EtSH adsorbed on bare C54-TiSi2(001), coverage 0.64 per nm², intact
functional: r2SCAN+rVV10
remark: the thin slab distorts; the surface is metastable, as it has a lower form
Bader charge on the adsorbate (net, positive for electron loss): -0.03 e
change in work function on adsorption (ΔΦ): -0.47 eV

gaseous HfCl3(py), name: trichloro(pyridine)hafnium
functional: ωB97M-V//ωB97X-D3(BJ)
remark: not checked against measurements
EA_ad (rearranged anion structure): 2.17 eV

gas-phase reaction AlEtCl2 → AlHCl2 + C2H4
functional: transition-state theory on CCSD(T)//PBE0-D3(BJ)
remark: not checked against measurements
decadic logarithm of k∞ in s⁻¹ at a temperature of 200 °C: -5.3
decadic logarithm of k∞ in s⁻¹ at a temperature of 300 °C: -2.2
decadic logarithm of k∞ in s⁻¹ at a temperature of 400 °C: 0.1

separation of Pt(PF3)⁺ into Pt⁺ and PF3 fragments in vacuum
functional: ωB97M-V//ωB97X-D3(BJ)
remark: not checked against measurements; unsure, as CCSD(T) disagrees; includes a large, rough spin-orbit shift
D(0 K): 2.79 eV

gas-phase dissociation Cu(CO)2⁻ → Cu(CO)⁻ (as loosely held pieces) + CO
functional: ωB97M-V//ωB97X-D3(BJ)
remark: not checked against measurements; a ground state's spin is unsure
D(0 K): 0.84 eV

O vacancy decorated with 2 F atoms near the amorphous HfO2/amorphous InGa3Zn2O8 interface, 6.3 angstroms inside the InGa3Zn2O8 (amorphous) from interface 1
functional: HISS
remark: one site in one model; shallow levels aren't counted
charge state stable throughout the band gap of amorphous InGa3Zn2O8: 0.00 e

CsK2 (P63/mmc), r2SCAN structure
functional: r2SCAN + Boltzmann transport with a constant mean free path
remark: not checked against measurements
three-axis average of the transverse orbital MR at a field-mean free path product of 100 T nm: 6.1 %
three-axis average of the transverse orbital MR at a field-mean free path product of 1000 T nm: 110 %
longitudinal orbital magnetoresistance Δρ/ρ at Bℓ = 100 T nm, averaged over three axes: 3.0 %
longitudinal orbital magnetoresistance Δρ/ρ at Bℓ = 1000 T nm, averaged over three axes: 38 %

conversion of HCl + Si(OH)3(OSiF(OH)2) to SiFCl(OH)2 + Si(OH)4 in water, undissociated solutes at 1 mol L⁻¹ in pure water, no explicit solvent molecules
functional: ωB97M-V/SMD//B3LYP-D4
remark: checked against only a few measurements
Gibbs free energy of reaction at 25 °C: 18.6 kJ mol⁻¹
reaction energy (electronic, no ZPE or thermal corrections): 21.7 kJ mol⁻¹

bare Si(100) p(2×2) surface with tilted dimers, O atom (bonded to H and O) of intact adsorbed H2O2, coverage = 0.85/nm2
functional: r2SCAN on r2SCAN+rVV10 geometries
remark: at best metastable, as a reacted form is lower
ground-state partial charge on O from Bader analysis: -0.56 e

near-interface oxygen vacancy at SiO2/4H-SiC(1-100), interface 2, depth 2.6 Å into a-SiO2, 2 silicon neighbors
functional: TASK
remark: one site in one model; one charge is only metastable; the same calculation in HSE06 missed its lab check
+2/0 trap level above the valence band edge of 4H-SiC: -0.25 eV
+1/0 trap level above the valence band edge of 4H-SiC: -0.57 eV

NiSi2 (Fm-3m), missing nickel atom (v_Ni)
functional: r2SCAN + transition-state theory with r2SCAN vibrations
remark: this method missed its lab check on diffusion in compounds
log10 D_d (D_d in cm²/s, diffusivity of the defect itself, T = 300 °C): -20.3

Y-doped monoclinic Hf0.5Zr0.5O2 (P21/c) with Y on 12.5% of cation sites and charge-compensating vacancies on 3.12% of O sites, film constrained in plane to the (001) net of the polar phase, biaxially strained by 0%, own lowest-energy orientation, alloy modeled by one Hf14Zr14Y4O62 SQS
functional: HSE06 on r2SCAN+rVV10 geometries
remark: not checked against measurements
calculated bandgap energy (counting any defect levels): 5.19 eV

Bi adatom on free-standing single-layer hexagonal BN with a four-atom vacancy (one N plus its three nearest neighbours) whose 6 rim atoms are singly H-terminated
functional: RPBE on r2SCAN+rVV10 geometries
remark: the same calculation in r2SCAN+rVV10 missed its lab check
maximum binding energy over all sites, relative to the free atom (positive = bound): -0.13 eV
relative energy of the permeation transition state (reference: isolated atom): 2.81 eV
energy at the most stable site relative to an adatom on the pristine sheet: 0.01 eV
energy difference between the penetration transition state and an adatom on the pristine sheet, positive if the transition state is higher: 2.69 eV

non-crystalline InGaZnO4 formed by cooling at 270 kelvin per picosecond, O atom (bonded to 2 In and 1 Ga; 2.88 Å from the defect) at interstitial H (charge -1; as a hydroxyl; nearest metals Zn at 2.4 Å, Ga at 2.4 Å, Ga at 2.8 Å, Ga at 3.4 Å and Ga at 3.6 Å)
functional: r2SCAN meta-GGA
remark: not checked against measurements; a learned potential made the glass; metals trap two of the electrons, and in HSE06 such forms are almost never as stable as charge +1; includes a lasting rearrangement of the glass; without the cell's charged background, about 0.2 eV higher per unit of positive charge; with the core hole its sign may differ
initial-state oxygen 1s core-electron binding energy minus its mean value in the film without defects: 0.03 eV
ΔE_B(O 1s, initial state) with respect to the same site in the defect-free cell: 0.08 eV

gaseous WF4Cl2, name: dichlorotetrafluorotungsten
functional: binary-encounter-Bethe (BEB) theory on Hartree-Fock orbitals with an ωB97M-V threshold
remark: not checked against measurements; Hartree-Fock's electronic state may differ from DFT's
Maxwell-averaged electron ionisation rate coefficient ⟨σv⟩ at T_e = 2 eV: 7.8e-17 m³/s
Maxwell-averaged electron ionisation rate coefficient ⟨σv⟩ at T_e = 3 eV: 9.7e-16 m³/s
Maxwell-averaged electron ionisation rate coefficient ⟨σv⟩ at T_e = 5 eV: 8.9e-15 m³/s
Maxwell-averaged electron ionisation rate coefficient ⟨σv⟩ at T_e = 10 eV: 6.1e-14 m³/s

gas-phase dissociative electron attachment e⁻ + dmbd → CH3C(CH2)CCH2 + CH3⁻, parent molecule: 2,3-dimethyl-1,3-butadiene
functional: B2GP-PLYP-D3(BJ)//ωB97X-D3(BJ)
remark: not checked against measurements
reaction threshold energy from thermochemistry at 0 K: 3.86 eV

In-Ga-Zn oxide (amorphous, 2:3:1 metal atomic ratio), O atom (bonded to 1 In and 2 Ga; 2.61 Å from the defect) at interstitial H (charge -1; as H on metal; nearest metals In at 1.8 Å, Ga at 1.8 Å, Zn at 2.8 Å, Ga at 3.0 Å and In at 3.1 Å)
functional: r2SCAN meta-GGA
remark: such values missed their lab check; a learned potential made the glass; usually not the lowest form at this charge
¹⁷O quadrupole coupling constant (C_Q): 5.03 MHz
asymmetry η_Q of the quadrupole coupling tensor: 0.25

half-Heusler MgCuBi
functional: PBEsol + Boltzmann transport with electron-phonon scattering
remark: the same calculation in r2SCAN missed its lab check on Hall coefficients for a constant mean free path
initial slope dρ_H/dB of the ordinary Hall resistivity at 295 K (negative if electron-like): 0.892 ×10⁻¹⁰ m³/C
μ_Hall (T = 295 K, e-ph scattering only): 6.2 cm² V⁻¹ s⁻¹

2H-MoTe2 (P6_3/mmc), interstitial aluminum atom (Al_i)
functional: r2SCAN+rVV10 with HSE06 band edges
remark: a lower state may be missing; a further charge may be stable
lowest stable charge state: 0.00 e

pair of neutral Al and In atoms in vacuum, lowest electronic state found, classical scattering, repulsive part of the potential, vs. center-of-mass energy
functional: scalar-relativistic r2SCAN
remark: not checked against measurements
cross section for momentum transfer at an energy of 100 eV: 3.78 Å²
cross section for momentum transfer at an energy of 300 eV: 2.31 Å²
cross section for momentum transfer at an energy of 1000 eV: 1.15 Å²
cross section for momentum transfer at an energy of 3000 eV: 0.550 Å²

OH-terminated a-WO3 (4.1 OH/nm²) as a model for tungsten native oxide, tricarbonyl(trimethylenemethane)ruthenium adsorbed on a full inhibitor layer of (dimethylamino)trimethylsilane (bound by SiMe3(NMe2) + H* → SiC3H9* + C2H7N; 2.7 per nm²), less one molecule per cell,, surface cell area 1.46 nm²
functional: transition-state theory on r2SCAN+rVV10
remark: not checked against measurements; one patch of a glass that a learned potential made; with estimated vibrations
k_B T² d ln k_des/dT for molecular desorption at 250 °C: 0.63 eV
lg(A/s⁻¹) for desorption of the undissociated molecule, T = 250 °C: 17.6
lg(k_des/s⁻¹), molecular desorption, T = 150 °C: 10.1
lg(k_des/s⁻¹), molecular desorption, T = 250 °C: 11.5
lg(k_des/s⁻¹), molecular desorption, T = 350 °C: 12.5

O-covered Ge(100) at 6.3 O atoms/nm², starting from the clean p(2×2) buckled-dimer surface, reaction 1/2 O2(g) → O(surface), 1.28 nm² supercell
functional: RPBE//r2SCAN+rVV10
remark: r2SCAN+rVV10 missed its lab check on metals; a rebuilt layer, which a real surface needn't reach
cumulative average reaction energy up to this coverage, starting from zero: -2.37 eV
mean energy of reaction for raising the coverage from 3.1 per nm² to this value: -2.49 eV

clean Mo(110) surface, MoCl5 adsorbed on a full inhibitor layer of butyl(dimethylamino)dimethylsilane (bound by SiMe2(nBu)(NMe2) → SiC8H20N* + ½ H2; 2.0 per nm²), less one molecule per cell,, surface cell area 1.54 nm²
functional: rev-vdW-DF2//r2SCAN+rVV10
remark: not checked against measurements
molecular adsorption energy (negative if bound): -6.25 eV

scission of NH2* into NH* and H* on Si-terminated MnP-type RhSi(011) (cell axes ordered b < a < c)
functional: rev-vdW-DF2
remark: this method missed its lab check
forward activation barrier from the adsorbed reactant: 1.81 eV